DFT results

Q: What does r2SCAN meta-GGA give for MgScRh [P6̄2m]?
A: The bulk resistivity at room temperature is 49 uOhm cm.

Task: estimate the r2SCAN meta-GGA result for SrAu₂Si₂ [I4/mmm] (in the unit cell of SrCu₂Si₂).
Answer: bulk resistivity at room temperature 8 uOhm cm